{"formula": "gas-phase DEA channel ZrF₂(OH) + e⁻ → ZrF₂ + OH⁻", "xc": "PBE0-D3(BJ)//ωB97X-D3(BJ)", "remark": "not checked against measurements; a ground state's spin is unsure", "E_th (thermochemical, 0 K) [eV]": 4.02}
{"formula": "one Cu adatom on free-standing monolayer 1H-MoS₂ with a 21.8° pentagon-heptagon tilt boundary containing Mo-Mo bonds", "case": "at its adsorption site", "xc": "r2SCAN+rVV10", "Cu Bader charge [e]": 0.26, "local magnetic moment on the Cu atom from Hirshfeld partitioning [Bohr magnetons]": 0.05, "N↑ − N↓ [Bohr magnetons]": 1, "shortest copper–sulfur distance [Å]": 2.17, "shortest copper–molybdenum distance [Å]": 2.56}
{"formula": "a stack of MoSe2, WSe2 and MoSe2 (bottom to top) in AbA CaC AcA stacking", "case": "sites lettered from the bottom, anions in capitals, strained to a common lattice", "xc": "rev-vdW-DF2", "remark": "not checked against measurements", "out-of-plane distance between the interfacial atomic planes of layers 1 and 2 from the bottom [Å]": 3.168, "out-of-plane distance between the interfacial atomic planes of layers 2 and 3 from the bottom [Å]": 3.170}
{"formula": "an extra N atom in amorphous TiSi", "case": "in one cell, at the most stable site, with nearby atoms Si 1.80, Ti 2.06, Ti 2.07, Ti 2.19, Ti 2.19, Ti 2.35 Å away", "xc": "r²SCAN", "remark": "a learned potential made the glass", "vibration frequency of the softest of the three nitrogen modes in a static host [cm⁻¹]": 350, "middle of the three N normal-mode frequencies in a rigid host [cm⁻¹]": 488, "frequency of the highest of three localized N vibrations with the host held fixed [cm⁻¹]": 642}
{"formula": "amorphous In-Ga-Zn-O (In:Ga:Zn = 2:3:1)", "case": "O atom (bonded to 2 Ga and 1 Zn; 3.07 Å from the defect) (the higher in coupling of 2 such) at an O vacancy holding one H (charge +1; as H on metal; the missing O was bonded to 1 In and 2 Ga; nearest metals Ga at 1.8 Å, In at 2.2 Å, Ga at 2.9 Å, Ga at 3.4 Å and Ga at 3.6 Å)", "xc": "r²SCAN", "remark": "such values missed their lab check; a learned potential made the glass; includes a lasting rearrangement of the glass", "¹⁷O quadrupole coupling constant (C_Q) [MHz]": 5.78, "electric-field-gradient (EFG) asymmetry η": 0.55}
{"formula": "amorphous In-Ga-Zn oxide (In:Ga:Zn = 1:4:1)", "case": "O atom (neighbours Ga at 1.81 Å (which has 4 O), Ga at 1.84 Å (4 O), Ga at 2.01 Å (5 O); 2.26 Å from the defect) at an O vacancy holding one H (charge +1; as H on metal; the missing O was bonded to 3 Ga; nearest metals Ga at 1.8 Å, Ga at 2.0 Å, Ga at 2.1 Å, Ga at 2.8 Å and Ga at 3.4 Å)", "xc": "LAK ΔSCF on r2SCAN geometries", "remark": "not checked against measurements; a learned potential made the glass; without the cell's charged background, about 0.2 eV higher per unit of positive charge", "O 1s core-level binding energy shift relative to the O average in the defect-free film [eV]": 0.52}
{"formula": "aqueous Si–N bond cleavage by HF and H₃O⁺ at a Si(OH)-NH corner site of the Si₄(NH)₆ cage model of silicon nitride (other corners H-terminated)", "case": "3 more waters included explicitly, 1 mol dm⁻³ etchant with its components already associated, proceeds directly with no adduct", "xc": "PBE0-D3(BJ)/SMD//B3LYP-D4", "remark": "this method missed its lab check; the change with temperature is unreliable; ωB97M-V's Si-N barriers are far below those from measured etch rates", "common logarithm of the transition-state theory (TST) rate per bond per second with 1 molar pre-associated etchant at 80 °C": 9.5}
{"formula": "one N atom replacing one O atom in amorphous In-Zn oxide (In:Zn atomic ratio 2:1)", "case": "fourfold O site in the pristine host, with Zn at 1.98 Å and In at 2.12, 2.12 and 2.59 Å", "xc": "HISS", "remark": "a learned potential made the glass; not checked against measurements, and a related check on crystals missed; one site in one model", "(+1/−1) level's depth below the conduction band minimum [eV]": 0.87, "(+1/−1) level relative to the valence band maximum [eV]": 1.91}
{"formula": "gaseous Ti(NHMe)(OMe)3", "case": "name: trimethoxo(methylamido)titanium", "xc": "binary-encounter-Bethe (BEB) theory on Hartree-Fock orbitals with an ωB97M-V threshold", "remark": "not checked against measurements; Hartree-Fock's electronic state may differ from DFT's", "total electron-impact ionization cross section at 10 eV [Å²]": 0.249, "total electron-impact ionization cross section at 12 eV [Å²]": 0.612, "total electron-impact ionization cross section at 15 eV [Å²]": 2.21, "total electron-impact ionization cross section at 20 eV [Å²]": 6.18, "total electron-impact ionization cross section at 30 eV [Å²]": 12.9, "total electron-impact ionization cross section at 50 eV [Å²]": 19.0}
{"formula": "surface reaction TiCl₄* + AlCl₃* → AlCl₄* + TiCl₃* on the Al-terminated γ-TiAl(110) surface", "xc": "r2SCAN+rVV10//rev-vdW-DF2", "remark": "this method puts whole depositions too far uphill; the energy of spin polarization is rev-vdW-DF2's; the slab's lower magnetic state isn't used", "energy of reaction with all species adsorbed separately [eV]": 0.81}
{"formula": "C₂H₃N₃ binding to [Zn(H₂O)₆]²⁺ in water (giving [Zn(C₂H₃N₃)(H₂O)₅]²⁺ + H₂O)", "case": "ligand, in any protonation state: 1,2,3-triazole", "xc": "DLPNO-CCSD(T)/CBS//B3LYP-D4 plus ωB97M-V/SMD solvation with no outer waters", "remark": "the same calculation in ωB97M-V/SMD missed its lab check; the method's mean absolute error on like measurements is 9.5 log units", "binding constant expressed as log10 K at 25 °C": 0.1}
{"formula": "rhombohedral LiSnS₂", "sg": "R-3m, no. 166", "case": "at the r2SCAN equilibrium geometry", "xc": "LAK + Boltzmann transport with a constant relaxation time", "remark": "the same calculation in r2SCAN missed its lab check on Hall coefficients for a constant mean free path; the lattice has imaginary phonons at 295 K in one or more functionals; the mean Hall coefficient's sign depends on the scattering that is assumed", "ordinary low-field Hall coefficient R_H for B ∥ a at 295 K (negative for electrons) [×10⁻¹⁰ m³/C]": 1.21, "ordinary Hall resistivity per unit field ρ_H/B at 295 K for weak B along c (negative for electron-like conduction) [×10⁻¹⁰ m³/C]": -3.25, "direction-averaged ordinary low-field Hall coefficient R_H at 295 K (negative for electrons) [×10⁻¹⁰ m³/C]": -0.276}
{"formula": "quartz (SiO₂)", "sg": "P3₂21, no. 154", "case": "Ir incorporated on the Si sublattice (IrSi), total spin moment of 1 μB in the -2 charge state and 2 μB in the -3 charge state, with a metastable structure in the -2 charge state", "xc": "r²SCAN", "remark": "the spin is unsure; a lower electronic state was found; an unsure charge correction; such values missed their lab check", "energy released on relaxing charge state -2 from the equilibrium geometry of charge state -3 to its own [eV]": 1.22, "Huang–Rhys factor on the q = -2 potential energy surface, starting from the q = -3 structure": 48, "effective harmonic phonon energy of the q = -2 potential energy curve in the -2/-3 configuration coordinate diagram [meV]": 20, "energy released on relaxing charge state -3 from the equilibrium geometry of charge state -2 to its own [eV]": 1.52, "Huang–Rhys factor on the q = -3 potential energy surface, starting from the q = -2 structure": 50, "effective harmonic phonon energy of the q = -3 potential energy curve in the -2/-3 configuration coordinate diagram [meV]": 25}
{"formula": "Sc3P", "sg": "Pnma", "case": "r2SCAN structure, axes c < a < b", "xc": "LAK", "⟨v_F⟩ [×10⁵ m/s]": 1.72}
{"formula": "bare W(110)", "case": "reaction Mo(PhEt)2 → C16H19Mo* + H* (by C-H scission; Mo(PhEt)2 = bis(ethylbenzene)molybdenum) at a full inhibitor layer of pyridine (bound by pyridine → C5H4N* + ½ H2; 4.7 per nm²), less one molecule per cell,, 1.48 nm² cell", "xc": "rev-vdW-DF2//r2SCAN+rVV10", "remark": "not checked against measurements; a spectator ligand has slipped on or left its metal; other bonds change too; the inhibitors move aside, over an unknown barrier", "E_a from the adsorbed state [eV]": 1.36}
{"formula": "sapphire (Al₂O₃)", "case": "complex of an O vacancy and C incorporated on the O sublattice (VO–CO), charge -1, spin 1/2, about C1 symmetry, nucleus: Al with 4 O at 1.82 to 2.04 Å and 1 C at 1.88 Å, 3.63 Å from the atom with the most spin", "xc": "PBEsol on HSE06 geometries", "quadrupole coupling constant C_Q(²⁷Al) [MHz]": -16.9, "Voronoi spin population of the atom [electrons]": 0.035}